With DFT (PBEsol), we obtain for cubic dimagnesium silicate (Fd-3m) a lattice constant a of 8.077 Å. Experimentally, it has a = 8.065 Å (γ, spinel type (ringwoodite), single crystal).